First-principles data

Compound, System, Theory, Remark, Result
gas-phase reaction Al(N(CH3)2)(CH3)2 → Al(N(CH3)2)(CH3) + CH3, -, RPBE//PBE0-D3(BJ), not checked against measurements, Δ_rH(298 K) 306.8 kJ/mol
bare m-HfO2(-111) surface, "surface O atom (bonded to 2 Hf, and to Cl of the adsorbate; 0.1 Å above the adsorbate-free surface's top heavy atom) beside reacted Cl2 (split into Cl (on O) and Cl (on Hf)), at a coverage of 0.76/nm²", PBEsol ΔSCF on r²SCAN+rVV10 geometries, "its lab check passed, but had no case like this; other products may be lower; less sure, as electrons probably drifted into a level that the hole pulls down", "O 1s binding energy (referenced to the vacuum level of the adsorbate-free surface, calibrated to one measured line) 537.64 eV; ΔE_B(O 1s) relative to the substrate line 1.99 eV"